Calculations on NbAgCu4 (F-43m) with r2SCAN+rVV10 yield a ΔEf of 0.1 eV per atom. Calculations on Au2 Hg1 S3 Se1 Si1 (Cm, no. 8) with PBEsol+D3(BJ) (remark: doubtful: it includes the strain energy of another functional's geometry) yield a ΔEf of -0.2 eV per atom. With r2SCAN+rVV10, we obtain for Ba2 Mn1 O6 Te1 (P4/mmm, no. 123) a ΔEf of -2.3 eV per atom. Calculations on Ca2MgWO6 (P21/c) with TPSS (remark: doubtful: it includes the strain energy of another functional's geometry) yield a ΔEf of -2.8 eV per atom.